{"compound": "La2PdPtAl2N2", "space_group": "P21/m", "method": "r2SCAN", "formation enthalpy [eV atom⁻¹]": -1.32}
{"compound": "Cs1 La1 O6 Sn2", "space_group": "P4/mmm, tetragonal", "method": "PBEsol", "calculated VBM–CBM gap [eV]": 1.04}
{"compound": "ordered Ba0.8Ca0.2O", "space_group": "I4/m, tetragonal", "method": "rigid-ion Morse (force field)", "lowest zone-center optical phonon frequency (negative if imaginary) [cm-1]": -83.34}
{"compound": "N5 Nb4", "space_group": "I4/m, tetragonal", "method": "PBEsol+DMFT", "largest screened d-shell local moment in the paramagnetic phase [μB]": 0.065, "instantaneous d-shell moment (maximum over sites) [μB]": 1.551, "ratio of the quasiparticle effective mass to the band mass": 1.073}